First-principles data

BPH2F6 (P1) by r²SCAN+D4 => calculated density 2.27 g cm⁻³, E_compound − E_competing phases -4 meV atom⁻¹
Ga3Mn2 (P4/m) by r2SCAN => calculated density 7.35 g cm⁻³, E_compound − E_competing phases 28 meV atom⁻¹, cohesive energy of the solid 3.17 eV per atom, D(E_F) 0.30 per eV per atom
V2CuO4 (Fd-3m) by r2SCAN => calculated density 5.28 g cm⁻³, E_compound − E_competing phases 101 meV atom⁻¹, cohesive energy of the solid 5.68 eV per atom, D(E_F) 0.58 per eV per atom
Ta2Ni3Si (P63/mmc) by PBE => calculated density 11.99 g cm⁻³, E_compound − E_competing phases 42 meV atom⁻¹, cohesive energy of the solid 6.32 eV per atom, D(E_F) 1.35 per eV per atom
KPaSe3 (Pm-3m) by r²SCAN+rVV10 => calculated density 5.17 g cm⁻³, E_compound − E_competing phases 34 meV atom⁻¹, cohesive energy of the solid 4.72 eV per atom
Be3Ir2Hf (P6/mmm) by PBE => calculated density 12.51 g cm⁻³, E_compound − E_competing phases 60 meV atom⁻¹, cohesive energy of the solid 5.93 eV per atom, D(E_F) 0.84 per eV per atom
K2InBi (C2/c) by r2SCAN => calculated density 4.16 g cm⁻³, cohesive energy of the solid 1.97 eV per atom, D(E_F) 0.015 per eV per atom
AgVF6 (P312) by r²SCAN+U => calculated density 3.98 g cm⁻³, E_compound − E_competing phases -48 meV atom⁻¹
Al3Rh2Li (P-3m1) by r2SCAN => calculated density 6.10 g cm⁻³, E_compound − E_competing phases 11 meV atom⁻¹, cohesive energy of the solid 4.75 eV per atom, D(E_F) 0.34 per eV per atom
Hg2SO4 (I-4m2) by r2SCAN => calculated density 6.36 g cm⁻³, E_compound − E_competing phases 128 meV atom⁻¹, cohesive energy of the solid 3.10 eV per atom
CrSbF8 (C2/m) by r²SCAN+U => calculated density 3.37 g cm⁻³, E_compound − E_competing phases 29 meV atom⁻¹
ilmenite-type MnNiO3 (R-3) by r²SCAN+U => calculated density 5.67 g cm⁻³, E_compound − E_competing phases -60 meV atom⁻¹
Ta4CoSi (P4/mcc) by r2SCAN => calculated density 14.22 g cm⁻³, cohesive energy of the solid 7.28 eV per atom, D(E_F) 0.71 per eV per atom
Hf2UN2 (R-3m), spin-restricted by r2SCAN => calculated density 13.90 g cm⁻³, cohesive energy of the solid 6.92 eV per atom, D(E_F) 1.201 per eV per atom
CrNaCs2Cl6 (Fm-3m) by r²SCAN+U => calculated density 3.34 g cm⁻³, E_compound − E_competing phases -12 meV atom⁻¹
B2H2S3 (P-1) by r²SCAN+D4 => calculated density 1.83 g cm⁻³, E_compound − E_competing phases 99 meV atom⁻¹